Formula & Symmetry & Method & Remark & Formation energy per atom [eV/atom] \\
\hline
Br6K2Pb & #128 & GGA-PBE & - & -1.14 \\
ordered PdGe0.5Si0.5 & #11 & GGA-PBE & doubtful: it includes the strain energy of another functional's geometry & -0.47 \\